According to a collision-limit estimate on PBE0-D3(BJ), the gas-phase reaction BCl2(SH) → BCl2 + SH (remark: not checked against measurements) has an upper-limit estimate of log10(k_∞ / s⁻¹) at T = 200 °C of -29.7, an upper-limit estimate of log10(k_∞ / s⁻¹) at T = 300 °C of -21.4 and an upper-limit estimate of log10(k_∞ / s⁻¹) at T = 400 °C of -15.6.

According to r²SCAN+rVV10//rev-vdW-DF2, the reaction W(N(CH3)2)2* + H* → W(N(CH3)2)* + HN(CH3)2* on Si-terminated tetragonal WSi2(112) (remark: this method puts whole depositions too far uphill) has a reaction energy for separately adsorbed reactants and products of 0.48 eV.

According to DD-r²SCAN, a Ge self-interstitial (Geᵢ) in germanium (net spin moment: 0 μB for charge +2, 1 μB for charge +1) (remark: one charge is never the lowest (negative U); one vibration describes it poorly; such barriers missed their lab check, and real ones can be far lower) has a hole capture barrier E_b (classical, CCD, initial charge state q = +1) of 0.07 eV.

According to transition-state theory on HSE06-D3(BJ)//r²SCAN+rVV10, the reaction O-H* + Ti(NMe2)4 → O-Ti(NMe2)3* + HNMe2 (Ti(NMe2)4 = tetrakis(dimethylamido)titanium) at a full inhibitor layer of acetic acid (bound by AcOH + OH* → C2H3O2* + H2O; 3.4 per nm²), less one molecule per cell, on non-crystalline SiO₂ with 4.1 surface OH groups per square nanometer (1.45 nm² surface unit cell, gas-phase pressure of 10 Pa) (remark: not checked against measurements; from a constrained structure, not a true saddle; one patch of a glass that a learned potential made; the slab has a lower form; with estimated vibrations) has an Arrhenius activation energy referenced to the adsorbed state at 250 °C of 0.15 eV, a log10(k/s⁻¹) from the adsorbed state at 250 °C of 8.3, a decadic logarithm of the reverse reaction rate constant, k in s⁻¹, at 250 °C of 4.8 and a log10 of the reactive sticking coefficient at 250 °C of -3.3.

According to HSE06 hybrid DFT, tetragonal ZrO₂ in P42/nmc with non-compensating O vacancies at 3.12% of the O sites (no applied stress or strain, modeled with a Zr₃₂O₆₂ cell) (remark: not checked against measurements) has a smallest pseudocubic lattice constant of 5.069 Å, an intermediate-length cell edge in the pseudocubic setting of 5.069 Å and a largest pseudocubic lattice parameter of 5.189 Å.

According to HSE06 on r²SCAN geometries, a Ga atom (bonded to 4 O; 3.72 Å from the defect) (the lower in coupling of 2 such) at an O vacancy (charge 0; the missing O was bonded to 3 In and 1 Ga; nearest metals In at 1.3 Å, Ga at 2.0 Å, In at 2.4 Å, In at 2.5 Å and Zn at 3.1 Å) in amorphous mixed oxide of indium, gallium and zinc in the atomic proportions 1:2:1 (remark: such values missed their lab check; a learned potential made the glass; the sign means little, as η is near 1) has a ⁷¹Ga quadrupolar coupling constant C_Q of 19.0 MHz.

At the ωB97M-V//ωB97X-D3(BJ) level, the gas-phase dissociative ionization e⁻ + BBr2(SH) → BBr2 + SH⁺ + 2 e⁻ (remark: not checked against measurements) shows a thermodynamic energy threshold E_thr at 0 K of 14.91 eV.

At the rev-vdW-DF2 level, the dissociation of adsorbed Nb(N(CH₃)₂)3 into adsorbed Nb(N(CH₃)₂)2 and N(CH₃)₂ on Si-terminated NbSi₂(101̄2) (remark: this method missed its lab check; the surface itself rearranges; the barrier may be too low, as DFT didn't follow the whole path) shows a forward barrier E_a,fwd, referenced to the adsorbed reactant of 1.01 eV.

At the rev-vdW-DF2 level, CH₃CH₂CH₂CH* → CH₃CH₂CH₂C* + H* on W(110) (remark: this method missed its lab check) shows a forward barrier E_a,fwd, referenced to the adsorbed reactant of 0.25 eV.

According to HSE06-D3(BJ) on r²SCAN+rVV10 geometries, atomic selenium (one atom) on a freestanding monolayer h-BN nanosheet with a single B-site vacancy (where the atom lands) has a total magnetic moment μ_tot (spin contribution) of 1 μB and a calculated E_gap(Γ) for a sheet supercell of 71 atoms of 2.20 eV.

According to RPBE + dilute-defect thermodynamics with r²SCAN vibrations, Al vacancy in Al3Ti (space group I4/mmm) (site of multiplicity 4 and symmetry -4m2, D022 structure) (remark: the same calculation in r2SCAN missed its lab check on diffusion in compounds) has a log10 c_eq (per lattice site) at 400 °C, stoichiometric composition of -17.0, a log10 of the equilibrium defect site fraction (per lattice site) at 400 °C, 0.2 at.% Al excess of -18.6 and a log10 of the equilibrium defect site fraction (per lattice site) at 400 °C, 0.2 at.% Ti excess of -15.4.

According to collision-limit rate theory on r²SCAN-D4//ωB97X-D3(BJ), the vapor-phase ligand metathesis of TaBr₅ with AlI₃ giving TaBr₄I and AlBrI₂ (remark: not checked against measurements; no saddle was found, and the real rate may be far lower) has an upper-bound log₁₀[k_∞(100 °C)/(cm³ molec⁻¹ s⁻¹)] of -9.9, an upper-bound log₁₀[k_∞(200 °C)/(cm³ molec⁻¹ s⁻¹)] of -9.9, an upper-bound log₁₀[k_∞(300 °C)/(cm³ molec⁻¹ s⁻¹)] of -9.8 and an upper-bound log₁₀[k_∞(400 °C)/(cm³ molec⁻¹ s⁻¹)] of -9.8.

According to transition-state theory on r²SCAN+rVV10 (no better than guessing on published processes), the initial uptake of pentakis(dimethylamido)tantalum with no inhibitor on TiN(111), with a full layer of O in the places of the next N, and H on one O in three versus amorphous SiO2 with 4.1 OH per nm² (precursor at 10 Pa) (remark: this method missed its lab check on sticking probabilities; first steps on ideal surfaces, not a film's selectivity; one patch of a glass that a learned potential made; the slab has a lower form; this approach missed its lab check on selectivity; uptake on oxidised TiN is rough) has a log10(rate on oxidised TiN / rate on SiO₂) at 150 °C of -15.1, a log10(rate on oxidised TiN / rate on SiO₂) at 250 °C of -14.1 and a log10(rate on oxidised TiN / rate on SiO₂) at 350 °C of -13.4.

At the scalar-relativistic Hartree-Fock level, an isolated Sr⁰–Ru⁰ atom pair (lowest-energy state found, with respect to the isolated atoms) (remark: not checked against measurements) shows an interaction energy ΔE_int at 0.8 Å of 512.1 eV, an interaction energy ΔE_int at 0.9 Å of 314.6 eV, an interaction energy ΔE_int at 1 Å of 193.4 eV, an interaction energy ΔE_int at 1.1 Å of 120.6 eV, an interaction energy ΔE_int at 1.2 Å of 76.37 eV and an interaction energy ΔE_int at 1.3 Å of 48.99 eV.

According to r²SCAN + Landauer transport, the Al-decorated (101̄2)[12̄10] symmetric tilt grain boundary in hcp Ru (solute in place of Ru, solute density per area 1.46 nm⁻²) (remark: this method missed its lab check on pure metals' clean boundaries; may not be converged) has an excess specific resistance relative to the clean boundary of 0.016 fΩ m², a resistance–area product (RA) of 0.561 fΩ m², a mean electron reflection probability of 49.4 % and an areal Landauer conductance of 0.8816 ×10¹⁵ S/m².

According to optB88-vdW//rev-vdW-DF2, the reaction CH3NCH2* → CH3NCH* + H* on Si-terminated CoSi2(111) (remark: the same calculation in rev-vdW-DF2 missed its lab check) has a forward barrier E_a,fwd, referenced to the adsorbed reactant of 0.84 eV and a transition-state energy referenced to the vapor-phase reactant of -0.63 eV.